Computed values

| formula | space group | system | theory | remark | result |
|---|---|---|---|---|---|
| BaGa2Al4 | Cmmm | - | DFT (r2SCAN) | - | density of states within about 0.2 eV of the Fermi level 0.279 states/eV per atom |
| LaNiO3 | Imma | +1.5% shear strain between [010] and [001] | HSE12s | doubtful: the cell may not be fully relaxed | density of states within about 0.2 eV of the Fermi level 0.112 states/eV per atom; energy relative to the unstrained cell 0.793 meV/atom; shear stress 1.602 GPa |
| hexagonal Si₂Ta | - | at 10 GPa | DFT (PBEsol) | - | density of states within about 0.2 eV of the Fermi level 0.334 states/eV per atom |
| CuRh | Pm-3m, no. 221 | - | r2SCAN+SOC | - | density of states within about 0.2 eV of the Fermi level 0.780 states/eV per atom; largest spin moment on one atom 0.982 μB; largest orbital moment on one atom, in size 0.085 μB |